1. Ta₂Ru₂SiGe in Pm, #6: MACE-MPA-0 (machine-learned potential) minimum optical phonon frequency ω_min at the Γ point (imaginary modes negative) 77.38 cm^-1
2. MoIr₅Si₄ in P4/mmm, #123: r2SCAN minimum optical phonon frequency ω_min at the Γ point (imaginary modes negative) -38.32 cm^-1
3. B₄P₂AsSb in P3m1, #156: GFN1-xTB (tight binding) minimum optical phonon frequency ω_min at the Γ point (imaginary modes negative) 83.68 cm^-1
4. half-Heusler MgCuSb, +1.5% biaxial strain in the (001) plane: PBEsol minimum optical phonon frequency ω_min at the Γ point (imaginary modes negative) 157.8 cm^-1
5. Zn₂SnGeO₆ in R3, #146: rigid-ion Morse (force field) minimum optical phonon frequency ω_min at the Γ point (imaginary modes negative) 133.6 cm^-1
6. Ca₄TiSiO₈ in Cmmm, #65: rigid-ion Morse (force field) minimum optical phonon frequency ω_min at the Γ point (imaginary modes negative) -61.67 cm^-1
7. TaZrInAl in P4mm, #99: PET-OMAD-S (machine-learned potential) minimum optical phonon frequency ω_min at the Γ point (imaginary modes negative) 96.95 cm^-1
8. Nb₅WMo₄ in P4/mmm, #123: HSE06 minimum optical phonon frequency ω_min at the Γ point (imaginary modes negative) 43.04 cm^-1
9. MgCo₂Zn₃Si₂ in P3m1, #156: PET-OMat-S (machine-learned potential) minimum optical phonon frequency ω_min at the Γ point (imaginary modes negative) 111.1 cm^-1
10. Ca₂Cu₂CoO₂S₂ in I4/mmm, #139: MACE-MPA-0 (machine-learned potential) (remark: doubtful: it relaxed to a cell whose proportions differ from the given one's by over 8%) minimum optical phonon frequency ω_min at the Γ point (imaginary modes negative) 64.21 cm^-1
11. Sc₅BiSiSe₃S₂ in Cm, #8: PET-OMat-S (machine-learned potential) minimum optical phonon frequency ω_min at the Γ point (imaginary modes negative) 38.95 cm^-1
12. PbFI, 2D sheet, -1% uniaxial strain in its plane, at right angles to a shortest lattice vector: PBEsol minimum optical phonon frequency ω_min at the Γ point (imaginary modes negative) 38.16 cm^-1
13. Ta3Hf3GeSi2 in P-62m: PET-OMat-S (machine-learned potential) minimum optical phonon frequency ω_min at the Γ point (imaginary modes negative) 59.86 cm^-1
14. Ta6Ni7 in R-3m: PBEsol minimum optical phonon frequency ω_min at the Γ point (imaginary modes negative) 63.49 cm^-1
15. YSeS in Cm, #8: PBEsol minimum optical phonon frequency ω_min at the Γ point (imaginary modes negative) 70.64 cm^-1, mean clamped-ion dielectric constant 8.114, n_avg (long-wavelength limit, mean over directions) 2.849
16. OsTeSe in P2/m, #10: PET-OMat-S (machine-learned potential) minimum optical phonon frequency ω_min at the Γ point (imaginary modes negative) 93.93 cm^-1